DFT results

| Crystal | Space group | Method | Highest zone-centre vibration of the computed cell [cm⁻¹] | Energy of mixing from AgIn2 and AuIn2 in the I4/mcm structure [meV/atom] |
|---|---|---|---|---|
| AgAu3In8 | P422, no. 89 | DFT (PBEsol) | 160.2 | -4.206 |